Computed values

At the r2SCAN+rVV10 level, the reaction In(NH2)3* → In vacancy + In(NH2)3(g) at a top In atom (originally bonded to 3 O and 3 F) on fluorinated In2O3(111) surface of the bixbyite phase at a F coverage of 3.4 nm⁻² (1.78 nm² cell) (remark: not checked against measurements) shows a desorption energy of the etch product of 5.91 eV.
According to RPBE//r2SCAN+rVV10, the reaction Zr(C2H5)4* → Zr vacancy + Zr(C2H5)4(g) at a top Zr atom (originally bonded to 6 F) on amorphous ZrF4 (1.39 nm² cell) (remark: not checked against measurements; one site of one small amorphous model) has a desorption energy of the etch product of -0.13 eV.